Calculations on Nb_La in cubic lanthanum sesquioxide (Wyckoff 24d, CN = 6 (O), d_avg = 2.45 Å) with DD-RSH-CAM yield a nearest-neighbour distance d_NN of Nb (neighbour: O), charge +2 of 1.93 angstrom, a magnitude of the Nb displacement from its lattice site for defect charge +2 of 0.01 angstrom, a nearest-neighbour distance d_NN of Nb (neighbour: O), charge +1 of 1.97 angstrom, a magnitude of the Nb displacement from its lattice site for defect charge +1 of 0.01 angstrom, a nearest-neighbour distance d_NN of Nb (neighbour: O), charge 0 of 1.91 angstrom and a magnitude of the Nb displacement from its lattice site for defect charge 0 of 0.80 angstrom.